Simulation summary

crystal	space group	system	functional	remark	smallest-magnitude principal value of the ¹⁷O hyperfine tensor [MHz]	¹⁷O A-tensor eigenvalue of intermediate magnitude [MHz]	oxygen-17 hyperfine interaction tensor eigenvalue farthest from zero [MHz]	core spin-polarisation contribution to A_iso(¹⁷O) [MHz]
ferroelectric orthorhombic HfO2	-	nearest-neighbor Si(Hf)–Vac(O) pair, charge -1, spin 1/2, on the O site with 3 Hf at a mean 2.10 Å, about C1 symmetry, nucleus: O with 1 Si at 1.75 Å and 2 Hf at 2.08 to 2.24 Å, 1.75 Å from the atom with the most spin	HSE	the electron may be partly the host's own	-10.3	-11.5	-27.6	3.46
monoclinic ZrO2	-	nearest-neighbor F(O)–Ga(Zr) pair, charge -1, spin 1/2, on the O site with 3 Zr at a mean 2.09 Å, about C1 symmetry, nucleus: O with 2 Zr at 2.03 to 2.06 Å and 1 Ga at 2.07 Å, 2.07 Å from the atom with the most spin	HSE	this charge is never the stable one	-32.4	-32.7	-49.5	3.89
θ-Al2O3	C2/m	nearest-neighbor F(O)–Vac(O) pair, charge 0, spin 1/2, on the O site with 3 Al at a mean 1.83 Å and the O site with 3 Al at a mean 1.79 Å, about C1 symmetry, nucleus: O with 4 Al at 1.79 to 2.04 Å, 3.06 Å from the atom with the most spin	HSE	-	-56.6	-56.8	-74.9	3.84